Si on C's site next to vanadium (V, which isn't a vacancy) on Si's site in 4H-SiC [P63mc] (4H polytype, charge -1, C3v symmetry) was studied in RPBE at r2SCAN's lattice, where its average Si–Si bond length over 3 bonds to the defect Si equals 2.184 Å.